Relaxed structures from a DFT study of the step O-HfCl3* + H2O → O-HfCl2(OH)* + HCl (earlier: HfCl4 binds at O-H and loses Cl as HCl) on hydroxylated hexagonal La2O3(0001), with 10.0 OH per nm²

They can include metastable forms, forms that only their symmetry keeps from distorting, and reference structures, such as a clean host or a free molecule. Many lattices were held, and may come from another functional. Learned potentials proposed many of the starting structures, and made any amorphous part.

A slab (2 Cl, 12 H, 1 Hf, 36 La and 61 O atoms), relaxed in r2SCAN+rVV10 with the first 45 atoms held:
112
Lattice="11.7859 0 0 -5.893 10.2069 0 0 0 24" pbc="T T F"
O 1.963 1.134 4.75
O 5.892 1.134 4.75
O 9.82 1.134 4.75
O -0.001 4.536 4.75
O 3.927 4.536 4.75
O 7.856 4.536 4.75
O -1.966 7.938 4.75
O 1.963 7.938 4.75
O 5.892 7.938 4.75
La -0.001 2.267 5.353
La 3.928 2.267 5.353
La 7.856 2.267 5.353
La -1.965 5.67 5.353
La 1.963 5.67 5.353
La 5.892 5.67 5.353
La -3.93 9.072 5.353
La -0.001 9.072 5.353
La 3.928 9.072 5.353
O 3.926 0 6.856
O 7.855 0 6.856
O 11.784 0 6.856
O 1.962 3.402 6.856
O 5.891 3.402 6.856
O 9.82 3.402 6.856
O -0.002 6.805 6.856
O 3.926 6.805 6.856
O 7.855 6.805 6.856
La 1.96 1.131 8.335
La 5.888 1.131 8.335
La 9.817 1.131 8.335
La -0.005 4.533 8.335
La 3.924 4.533 8.335
La 7.853 4.533 8.335
La -1.969 7.936 8.335
La 1.96 7.936 8.335
La 5.888 7.936 8.335
O -0.004 2.265 8.991
O 3.924 2.265 8.991
O 7.853 2.265 8.991
O -1.968 5.668 8.991
O 1.96 5.668 8.991
O 5.889 5.668 8.991
O -3.933 9.07 8.991
O -0.004 9.07 8.991
O 3.924 9.07 8.991
O 5.889 7.917 10.698
O 1.895 1.133 10.778
O 5.879 1.076 10.761
O 9.881 1.206 10.809
O 7.769 4.562 10.792
O 1.941 7.911 10.843
O 3.959 4.572 10.871
O 0.02 4.538 11.024
O -1.897 7.882 10.968
La 3.887 2.215 11.448
La 7.838 2.242 11.442
La 0.038 9.101 11.392
La -2.063 5.582 11.468
La 2.055 5.675 11.535
La 5.886 5.766 11.492
La -3.997 9.071 11.476
La 3.981 9.115 11.486
La 0.028 2.217 11.566
O 5.931 9.841 12.892
O 5.796 2.842 12.976
O -4.037 7.06 13.018
O 4.061 7.239 12.986
O 2.477 3.136 13.127
O 3.707 0.183 13.154
O 8.094 0.371 13.166
O 9.092 3.328 13.156
H 5.93 3.684 13.484
O 0.137 8.704 13.731
O -1.595 5.804 13.793
O 1.793 5.808 13.94
O -0.093 2.301 14.114
O 5.913 5.22 14.112
La -1.978 7.995 14.318
La 5.805 7.836 14.431
La 5.867 0.817 14.476
La 1.957 1.283 14.6
La 9.6 1.469 14.601
La 8.126 4.815 14.643
La 3.721 4.533 14.66
La 0.054 4.599 14.903
La 2.043 7.961 14.854
O -4.054 9.115 15.272
O 7.424 2.511 15.477
O 4.132 9.444 15.512
O 4.204 2.235 15.568
O 3.901 6.59 15.962
O 0.067 6.851 16.002
O 1.855 3.561 16.121
O -1.9 3.721 16.171
O -1.648 9.519 16.305
O 1.129 9.825 16.274
H 7.351 2.465 16.437
O -3.228 6.893 16.351
H 4.391 9.257 16.428
H 3.992 1.968 16.472
H -0.794 9.416 16.762
H 4.182 6.746 16.871
H -0.126 7.115 16.909
H 2.097 3.216 16.984
H -2.709 6.429 17.024
H -2.008 3.649 17.123
Hf -3.486 8.953 17.143
H 1.6 10.112 17.061
O 2.036 0.758 17.343
H 1.334 1.069 17.92
Cl 5.995 8.361 17.93
Cl -2.212 8.083 19.062

A slab (2 Cl, 12 H, 1 Hf, 36 La and 61 O atoms), relaxed in rev-vdW-DF2 with the first 45 atoms held:
112
Lattice="11.7859 0 0 -5.893 10.2069 0 0 0 24" pbc="T T F"
O 1.963 1.134 4.75
O 5.892 1.134 4.75
O 9.82 1.134 4.75
O -0.001 4.536 4.75
O 3.927 4.536 4.75
O 7.856 4.536 4.75
O -1.966 7.938 4.75
O 1.963 7.938 4.75
O 5.892 7.938 4.75
La -0.001 2.267 5.353
La 3.928 2.267 5.353
La 7.856 2.267 5.353
La -1.965 5.67 5.353
La 1.963 5.67 5.353
La 5.892 5.67 5.353
La -3.93 9.072 5.353
La -0.001 9.072 5.353
La 3.928 9.072 5.353
O 3.926 0 6.856
O 7.855 0 6.856
O 11.784 0 6.856
O 1.962 3.402 6.856
O 5.891 3.402 6.856
O 9.82 3.402 6.856
O -0.002 6.805 6.856
O 3.926 6.805 6.856
O 7.855 6.805 6.856
La 1.96 1.131 8.335
La 5.888 1.131 8.335
La 9.817 1.131 8.335
La -0.005 4.533 8.335
La 3.924 4.533 8.335
La 7.853 4.533 8.335
La -1.969 7.936 8.335
La 1.96 7.936 8.335
La 5.888 7.936 8.335
O -0.004 2.265 8.991
O 3.924 2.265 8.991
O 7.853 2.265 8.991
O -1.968 5.668 8.991
O 1.96 5.668 8.991
O 5.889 5.668 8.991
O -3.933 9.07 8.991
O -0.004 9.07 8.991
O 3.924 9.07 8.991
O 5.888 7.923 10.703
O 1.897 1.134 10.784
O 5.878 1.072 10.764
O 9.88 1.207 10.817
O 7.769 4.562 10.798
O 1.941 7.911 10.848
O 3.963 4.569 10.873
O 0.02 4.541 11.035
O -1.903 7.882 10.967
La 7.836 2.243 11.448
La 0.034 9.095 11.4
La 3.891 2.216 11.454
La -2.064 5.584 11.482
La 2.058 5.676 11.542
La 5.885 5.769 11.499
La -3.996 9.073 11.482
La 3.978 9.117 11.491
La 0.028 2.22 11.574
O 5.924 9.842 12.905
O 5.804 2.821 12.984
O -4.042 7.077 13.035
O 4.06 7.238 12.991
O 2.494 3.136 13.144
O 3.698 0.177 13.173
O 8.091 0.367 13.179
O 9.087 3.331 13.169
H 5.929 3.685 13.484
O 0.131 8.698 13.745
O -1.605 5.807 13.813
O 1.793 5.811 13.946
O -0.085 2.31 14.111
O 5.914 5.21 14.1
La 5.803 7.848 14.436
La -1.992 8.003 14.351
La 5.87 0.816 14.487
La 1.966 1.287 14.616
La 9.608 1.47 14.605
La 3.72 4.536 14.681
La 8.122 4.812 14.669
La 0.053 4.605 14.924
La 2.041 7.96 14.876
O -4.069 9.123 15.305
O 7.433 2.498 15.508
O 4.128 9.455 15.547
O 4.21 2.239 15.59
O 3.912 6.591 15.983
O 0.086 6.839 16.036
O 1.854 3.571 16.142
O -1.89 3.71 16.192
O -1.655 9.519 16.335
O 1.094 9.804 16.311
O -3.257 6.883 16.377
H 4.005 1.974 16.508
H 7.362 2.455 16.479
H 4.413 9.274 16.468
H -0.775 9.432 16.776
H 4.192 6.758 16.902
H 2.083 3.217 17.017
H -0.108 7.107 16.953
H -2.745 6.418 17.069
H 1.595 10.106 17.086
H -1.992 3.629 17.155
Hf -3.497 8.963 17.188
O 2.034 0.778 17.39
H 1.311 1.076 17.967
Cl 5.978 8.396 18.001
Cl -2.213 8.055 19.09

A slab (2 Cl, 12 H, 1 Hf, 36 La and 61 O atoms), relaxed in PBEsol with the first 45 atoms held:
112
Lattice="11.7859 0 0 -5.893 10.2069 0 0 0 24" pbc="T T F"
O 1.963 1.134 4.75
O 5.892 1.134 4.75
O 9.82 1.134 4.75
O -0.001 4.536 4.75
O 3.927 4.536 4.75
O 7.856 4.536 4.75
O -1.966 7.938 4.75
O 1.963 7.938 4.75
O 5.892 7.938 4.75
La -0.001 2.267 5.353
La 3.928 2.267 5.353
La 7.856 2.267 5.353
La -1.965 5.67 5.353
La 1.963 5.67 5.353
La 5.892 5.67 5.353
La -3.93 9.072 5.353
La -0.001 9.072 5.353
La 3.928 9.072 5.353
O 3.926 0 6.856
O 7.855 0 6.856
O 11.784 0 6.856
O 1.962 3.402 6.856
O 5.891 3.402 6.856
O 9.82 3.402 6.856
O -0.002 6.805 6.856
O 3.926 6.805 6.856
O 7.855 6.805 6.856
La 1.96 1.131 8.335
La 5.888 1.131 8.335
La 9.817 1.131 8.335
La -0.005 4.533 8.335
La 3.924 4.533 8.335
La 7.853 4.533 8.335
La -1.969 7.936 8.335
La 1.96 7.936 8.335
La 5.888 7.936 8.335
O -0.004 2.265 8.991
O 3.924 2.265 8.991
O 7.853 2.265 8.991
O -1.968 5.668 8.991
O 1.96 5.668 8.991
O 5.889 5.668 8.991
O -3.933 9.07 8.991
O -0.004 9.07 8.991
O 3.924 9.07 8.991
O 5.878 1.071 10.733
O 5.895 7.924 10.654
O 1.893 1.134 10.762
O 9.874 1.195 10.786
O 3.959 4.564 10.815
O 7.783 4.567 10.762
O 1.934 7.912 10.816
O -1.904 7.892 10.949
O 0.021 4.543 10.998
La 3.896 2.221 11.417
La 7.83 2.251 11.411
La -2.063 5.589 11.435
La -4.013 9.069 11.44
La 0.036 9.101 11.366
La 3.987 9.093 11.441
La 0.018 2.223 11.502
La 2.078 5.678 11.495
La 5.877 5.769 11.455
O 4.123 7.15 12.846
O 5.88 9.782 12.835
O 5.803 2.848 12.923
O -4.063 7.082 12.972
O 3.715 0.212 13.122
O 8.035 0.434 13.136
O 2.518 3.165 13.092
O 9.104 3.335 13.109
H 5.924 3.72 13.433
O 0.115 8.71 13.709
O -1.627 5.816 13.761
O 1.798 5.83 13.896
O -0.064 2.291 14.012
O 5.929 5.184 14.059
La -2.019 8.013 14.257
La 5.873 0.837 14.396
La 5.786 7.844 14.352
La 1.994 1.313 14.539
La 9.619 1.474 14.508
La 3.724 4.548 14.612
La 8.133 4.802 14.599
La 0.054 4.588 14.803
La 1.969 7.937 14.881
O -4.079 9.136 15.176
O 7.47 2.456 15.432
O 4.014 9.433 15.419
O 4.21 2.246 15.505
O 3.903 6.602 15.875
O 1.842 3.549 16.018
O 0.108 6.772 15.977
O -1.871 3.688 16.062
O -3.29 6.899 16.254
H 4.38 9.259 16.318
O -1.667 9.464 16.267
O 0.923 9.742 16.291
H 3.986 1.971 16.417
H 7.411 2.445 16.404
H -0.709 9.445 16.591
H 4.242 6.816 16.766
H 2.071 3.181 16.888
H -0.171 7.068 16.862
H -1.945 3.618 17.028
H -2.812 6.47 16.994
Hf -3.499 8.975 17.05
H 1.4 10.075 17.067
O 2.065 0.791 17.263
H 1.31 1.07 17.808
Cl 5.91 8.48 17.773
Cl -2.43 7.948 19.009
